First-principles data

Within DFT-r2SCAN, the neutral Fe vacancy in orthorhombic Sc3Fe4Ge4 (space group Immm) (Fe-rich limit) is found to have a formation energy E_f of 0.71 eV.

A neutral Ca vacancy in Ca2HfO4 (space group Pbca) (Ca-rich) was studied in DFT-r2SCAN, where its formation energy E_f equals 9.33 eV.